HSE06 run on Ba1 O15 Sr4 Ta4 (P3m1, No. 156) finished: density = 7.381 g/cm³, mean distance to the nearest neighbour = 2.061 Å, lattice constant a = 5.685 Å, lattice constant c = 11.67 Å, mean distance from Ba to its 9 nearest neighbours = 2.823 Å, mean distance from Sr to its 9 nearest neighbours = 2.772 Å
r²SCAN+D3(BJ) run on InGaTe3 (Cmc21) finished: density = 5.852 g/cm³, mean distance to the nearest neighbour = 2.676 Å, lattice constant a = 4.235 Å, lattice constant b = 21.84 Å, lattice constant c = 6.962 Å, mean distance from Te to its nearest neighbour = 2.633 Å